Computed values

* non-crystalline SiCN hydrogenated to 39 at.% H (cell formula Si36N22C28H54), reaction Si-C + HF → Si-F + H-C of one molecule with one Si-C bond, at one 1.89 Å bond picked for a low product, with the attacked Si bonded to 1 H, 1 N and 2 C, and the leaving C to 1 H and 3 Si at angles of 90°, 110° and 146° to the bond, at the transition state: r2SCAN+rVV10 (remark: the glass is a bond-switching model) ν_imag (rest of the glass frozen) 325 cm⁻¹, r(Si_attacked–C_leaving) 2.12 angstrom, Si(attacked)–F(molecule) distance 2.12 angstrom, distance between the F of the molecule and the transferred H 1.36 angstrom, C···H distance (leaving atom to transferred atom) 1.21 angstrom
* θ-TaN (P-6m2, No. 187): r2SCAN + Boltzmann transport (remark: this method missed its lab check) ρ_ph along the a axis at 673 K 69.1 μΩ·cm, ρ_c(673 K), phonon-limited 129 μΩ·cm, average electrical resistivity over crystal directions at 673 K, phonon scattering only 81.8 μΩ·cm
* atomic H adsorbed on Rh(111) precovered with 23.8 B per nm², 1.01 nm² cell: rev-vdW-DF2 (remark: the surface itself rearranges; the layer rearranges into a lower form than its reference; the layer has a lower arrangement that the search missed) minimum adsorbate–surface H–B distance 1.21 angstrom
* dissociation step TiF(a) → Ti(a) + F(a) on TiAl(110) (γ phase, Al termination): r2SCAN+rVV10//rev-vdW-DF2 (remark: this method puts whole depositions too far uphill; the energy of spin polarization is rev-vdW-DF2's; the slab's lower magnetic state isn't used) reaction energy with each species adsorbed separately 0.87 eV
* gas-phase reaction Ca(OEt)2 → Ca(OEt) + OEt: ωB97M(2)//PBE0-D3(BJ) (remark: not checked against measurements) enthalpy of bond dissociation at 298 K 390.3 kJ/mol
* otherwise hydrogen-covered silicon (110) face, band of the Si-H stretch of SiH bonded to three Si (2 modes per cell) at the reacting site before the step Si2H5* → SiH* + SiH4(g) (at two bonded surface atoms (Si-Si2H5 and Si-H)), 1.3 nm² surface cell: PBEsol (remark: not checked against measurements; rough, from few k-points) sum of the two in-plane components of the infrared intensity per cell 140 km/mol
* triclinic ordered GeSe0.75S0.25 (P-1, No. 2), hafnium on the germanium site, ordered alloy, Wyckoff position 2i with 1 S and 2 Se neighbors at an average distance of 2.53 Å: HSE06 (remark: a lower state may be missing; spin-orbit coupling matters here, and is left out; a less sure level; less sure for a partly filled d or f shell) transition level ε(+/2+) measured from the VBM 0.77 eV, transition level ε(+/2+) measured down from the CBM 0.69 eV, transition level ε(0/+) measured from the VBM 1.02 eV, donor ionization energy (0/+) 0.45 eV
* gas-phase dissociative electron attachment e⁻ + TaMeCl4 → TaMeCl3⁻ + Cl: ωB97M-V//ωB97X-D3(BJ) (remark: not checked against measurements; a ground state's spin is unsure) thermochemical threshold E_th(0 K) 2.29 eV
* m-HfO2 (100) slab in vacuum (P21/c, 6 cation layers), with 1 adsorbed H2O per face in a 27 Å² surface unit cell: one-shot HSE06 on r2SCAN+rVV10 orbitals and geometries (remark: this method missed its lab check; sensitive to the arrangement of H; the k-mesh can miss a band edge) depth of the bulk valence band maximum below the average of the two surface vacuum levels 7.67 eV
* interstitial O in amorphous In-Ga-Zn oxide (In:Ga:Zn = 3:1:1), at a site where it rests at charge 0 as a peroxide ion, with O bonded to Ga at 2.08 Å, In at 2.11 Å, and O bonded to In at 2.18 Å, In at 2.24 Å, In at 2.43 Å, Fermi level at the conduction band minimum, against ½O2: HISS (remark: a learned potential made the glass; not checked against measurements, and a related check on crystals missed; a single hole may be bound too weakly; one site in one model; a lower form of another sort isn't counted) E_f (q = -1) -0.18 eV
* amorphous Si3N4 network, reaction Si-N + HF → Si-F + H-N of one molecule with one Si-N bond, transition structure for attack on a 1.78 Å bond picked for a low-energy TS, target Si 4-fold coordinated by N, leaving N 3-fold by Si at 116° and 125° to the bond: r2SCAN+rVV10 (remark: a learned potential made the glass; the attacked bond doesn't fully break) Bader atomic charge Q of the attacked silicon centre 3.05 e, q_Bader(leaving N) -2.18 e, net Bader charge on the reacting molecule's F -0.80 e, atoms-in-molecules (AIM) net charge of the transferred hydrogen 0.60 e
* isolated neutral Ni–Rb atom pair, lowest electronic state found, unrestricted calculation: scalar-relativistic LDA (remark: unlike r2SCAN's) N_α − N_β at R = 0.4 Å 1
* third transition state in the aqueous cleavage of the Ge-N bond of Ge(OH)3-NHGe(OH)3 (a cluster model of the oxidised surface of a nitride of Ge) by HF, 3 further explicit waters, etchant at 1 mol/L, associative path; at this point: Ge-N breaks: ωB97M-V/SMD//B3LYP-D4 Ge(central)–N(leaving) Wiberg index 0.06, IAO charge on the central Ge atom 1.82 e, IAO charge q(N) of the leaving atom -0.97 e
* gaseous SnCl2(NEtMe), name: dichloro(ethylmethylamido)tin: binary-encounter-Bethe (BEB) theory on Hartree-Fock orbitals with an ωB97M-V threshold (remark: not checked against measurements) total ionization cross section at an incident electron energy of 70 eV 19.9 Å², total ionization cross section at an incident electron energy of 100 eV 19.1 Å², total ionization cross section at an incident electron energy of 200 eV 14.8 Å², total ionization cross section at an incident electron energy of 500 eV 8.53 Å², total ionization cross section at an incident electron energy of 1000 eV 5.12 Å²
* lanthanum- and fluorine-doped tetragonal ZrO2 (space group P42/nmc) with La on 12.5% of the cation sites and F on 6.25% of the anion sites, cell and ions relaxed to zero stress, single Zr28La4O60F4 SQS cell: LDA (remark: the same calculation in r2SCAN+rVV10 missed its lab check; the tetragonal cell is distorted, and is tetragonal only on average) total energy difference with respect to the polar Pca2_1 polymorph -8.9 meV per formula unit
* bare AlN(10-10), surface Al atom (bonded to 3 N, and to F of the adsorbate; 0.1 Å above the adsorbate-free surface's top heavy atom) beside reacted CF2 (split into CF (on Al and N) and F (on Al)), coverage 1.08 per nm²: PBEsol ΔSCF on r2SCAN+rVV10 geometries (remark: its lab check passed, but had no case like this; its calibration, in a metal, may not carry over; other products may be lower) aluminum 2p3/2 ionisation energy referred to the adsorbate-free surface's vacuum level after calibration against a single measured line 78.30 eV
* gas-phase dipolar dissociation e⁻ + Rh(OAc) → Rh⁺ + OAc⁻ + e⁻: CCSD(T)//ωB97X-D3(BJ) (remark: not checked against measurements; an atom's spin-orbit lowering may be too small) thermochemical threshold E_th(0 K) 7.85 eV
* Al (Fm-3m), in shear on (111) along [-1-12], other stresses relaxed: r2SCAN strain normal to the shear plane at 1.4% shear strain 0.0 %, strain normal to the shear plane at 3.5% shear strain 0.1 %, strain normal to the shear plane at 7% shear strain 0.5 %, strain normal to the shear plane at 10.5% shear strain 1.2 %, strain normal to the shear plane at 14% shear strain 2.2 %
* L21 ScPd2Ga, relaxed using the r2SCAN functional: HSE06 + Boltzmann transport with a constant mean free path (remark: not checked against measurements; the lattice has imaginary phonons at 295 K in one or more functionals) transverse orbital magnetoresistance ratio averaged over three axes for field times mean free path of 100 T nm 0.90 %, transverse orbital magnetoresistance ratio averaged over three axes for field times mean free path of 1000 T nm 26 %, longitudinal Lorentz-force magnetoresistance Δρ/ρ_0 (three-axis mean, B × mean free path = 100 T nm) 0.29 %, longitudinal Lorentz-force magnetoresistance Δρ/ρ_0 (three-axis mean, B × mean free path = 1000 T nm) 8.0 %
* wurtzite CdSe (P63mc), Ta on Cd's site, with the pure elements as reservoirs: r2SCAN+rVV10 with HSE06 band edges (remark: not checked against measurements) ΔH_f (E_F = E_VBM + E_g/2) 1.28 eV, most stable charge state with the Fermi level at midgap 2 e
* InGaZnO4 quenched into the amorphous state at 3 K ps⁻¹, In atom (bonded to 5 O at 2.06 to 2.31 Å) (the higher in coupling of 2 such), sample 5, generated by quenching, no defect introduced: r2SCAN (remark: such values missed their lab check, which had only other elements; a learned potential made the glass) ¹¹⁵In NMR quadrupolar coupling parameter C_Q 319 MHz, EFG asymmetry parameter η 0.47
* interstitial hydrogen in amorphous indium gallium oxide (In:Ga = 1:2), sample #1, 180 atoms: r2SCAN + transition-state theory (remark: a learned potential made the glass; not checked against measurements) ratio of proton to deuteron diffusion coefficients at 100 °C 2.8, ratio of proton to deuteron diffusion coefficients at 200 °C 2.0, ratio of proton to deuteron diffusion coefficients at 300 °C 1.7, ratio of proton to deuteron diffusion coefficients at 400 °C 1.6
* Al_Ga point defect close to the interface of amorphous SiO2 on amorphous InGaZnO4, 0.3 Å deep in a-InGaZnO4, measured from interface 1: HISS (remark: one site in one model; shallow levels aren't counted) lowest-formation-energy charge state across the whole amorphous InGaZnO4 band gap 0.00 e
* gaseous TeCl(NH2)⁺, doublet, cation of: amidochlorotellurium: ωB97X-D3(BJ) ZPE correction 0.705 eV, lowest harmonic vibrational frequency 151 cm⁻¹, highest ν_harm 3674 cm⁻¹
* niobium- and nitrogen-doped tetragonal Hf0.5Zr0.5O2 (space group P42/nmc) with Nb on 12.5% of the cation sites and N on 6.25% of the anion sites, cell and ions relaxed to zero stress, single Hf14Zr14Nb4O60N4 SQS cell: r2SCAN+rVV10 mean Born effective charge on Nb atoms 5.88 e, mean Born effective charge on Hf atoms 5.42 e, mean Born effective charge on Zr atoms 5.43 e, mean Born effective charge on O atoms -2.71 e, mean Born effective charge on N atoms -3.16 e
* amorphous As2Se3 with one added Au atom, q = +1, midgap Fermi level, mean over the most stable site in each supercell: PBEsol on r2SCAN geometries (remark: not checked against measurements; a learned potential made the glass; the guest binds to a flaw of the glass in some cells) solution energy with bulk gold as the reference state 0.15 eV, formation energy with μ_Au set to the energy of an isolated Au atom -3.59 eV
* HfSiO4 (I41/amd), N on O's site, charge 0, spin 1/2, about Cs symmetry, nucleus: Si with 3 O at 1.62 Å and 1 N at 1.71 Å, 1.71 Å from the atom with the most spin: PBEsol on HSE06 geometries Voronoi spin population of the atom 0.013 electrons
* amorphous SiO2 with 4.1 OH per nm², reaction O-[C3H9Si]* + SiH(NMe2)3 → O-SiH(NMe2)2* + [C3H9Si]NMe2 (SiH(NMe2)3 = tris(dimethylamino)silane) at a full inhibitor layer of (dimethylamino)trimethylsilane (bound by SiMe3(NMe2) + H* → SiC3H9* + C2H7N; 2.8 per nm²), 1.45 nm² cell: r2SCAN+rVV10 (remark: not checked against measurements; one patch of a glass that a learned potential made; the slab has a lower form) TS energy relative to separated reactants 2.10 eV, activation energy E_a referenced to the adsorbed state 2.73 eV, energy of the adsorbed products relative to the separated reactants 1.51 eV, energy of the separated products relative to the separated reactants -0.03 eV
* polar orthorhombic (Pca21) ZrO2 with Mg on 6.25% of the cation sites and compensating vacancies on 3.12% of the O sites, (111) film at 0% biaxial strain, one quasi-random Zr30Mg2O62 cell, single domain, axis 1 the long one and 3 along the polarization as counted from fluorite: r2SCAN (remark: not checked against measurements) elastic tensor component C11 315 GPa, elastic tensor component C22 375 GPa, elastic tensor component C33 382 GPa, elastic tensor component C23 130 GPa, elastic tensor component C13 93 GPa, elastic tensor component C12 133 GPa
* pristine Ru(0001), reaction Hf(NO3)4 → HfN4O12* (with its ring open) at a full inhibitor layer of acetylacetone (enol) (bound by Hacac → C5H7O2* + ½ H2; 2.5 per nm²), less one molecule per cell,, at a gas pressure of 10 Pa, in a 1.57 nm² simulation cell: transition-state theory on r2SCAN+rVV10 (remark: not checked against measurements; other bonds change too; with estimated vibrations) log10 k_r (reverse reaction, k_r in s⁻¹) at 250 °C -0.3, log10 of the probability of reaction per gas-surface collision at 250 °C 0.0
* hydroxylated anatase TiO2(001) with 4.7×10¹⁴ cm⁻² terminal OH groups, reaction O-Ti(OiPr)3* + O3 → O-Ti(OiPr)2(OCMe2-OOOH)* (oxidant's insertion; following O-H* + Ti(OiPr)4 → O-Ti(OiPr)3* + iPrOH; the grafted Ti is bonded to one O and one OH of the surface), 1.28 nm² supercell: r2SCAN+rVV10 Bader charge of the reacting C atom at the transition state 0.57 e, Bader charge of the reacting H atom at the transition state 0.22 e
* amorphous In-Ga-Zn oxide (In:Ga:Zn = 1:3:6), Zn atom (neighbours O at 1.96, 2.01, 2.15, 2.20 and 2.41 Å; H at 1.81 Å; nearest metal Zn at 2.82 Å; 1.81 Å from the defect) at interstitial H (charge 0; as H on metal; nearest metals Zn at 1.8 Å, Zn at 1.8 Å, Ga at 2.9 Å, Ga at 2.9 Å and Zn at 3.2 Å): r2SCAN (remark: a learned potential made the glass; the structure isn't a minimum in HSE06; this form is never the stable one in HSE06) s-orbital spin population in the atom's PAW sphere -0.004 electrons, spin-up minus spin-down p occupancy of the atom's PAW sphere 0.010 electrons, n_d↑ − n_d↓ in the atom's PAW sphere 0.049 electrons